DFT results

compound & case & functional & remark & initial-state O 1s binding-energy shift (relative to its element's mean in the defect-free film) [eV] & initial-state O 1s binding-energy shift (relative to the same atom without the defect) [eV] \\
\hline
non-crystalline InGaZnO4 & O atom (bonded to 2 In and 1 Ga; 3.00 Å from the defect) at interstitial H (charge -1; as a hydroxyl; nearest metals Zn at 2.4 Å, Zn at 2.5 Å, In at 2.6 Å, Zn at 3.0 Å and Ga at 3.4 Å) & DFT (r2SCAN) & not checked against measurements; a learned potential made the glass; metals trap two of the electrons, and in HSE06 such forms are almost never as stable as charge +1; without the cell's charged background, about 0.2 eV higher per unit of positive charge; with the core hole its sign may differ & 0.13 & 0.31 \\